First-principles data

Compound & Symmetry & Functional & Nb 4d partial density of states at the Fermi level per eV per Nb atom & Ga 4s partial density of states at the Fermi level per eV per Ga atom & Ga 4p partial density of states at the Fermi level per eV per Ga atom & Si 3p partial density of states at the Fermi level per eV per Si atom \\
\hline
GaNb$_{5}$Si$_{2}$ & I4/mcm & r2SCAN & 0.87 & 0.018 & 0.17 & 0.12 \\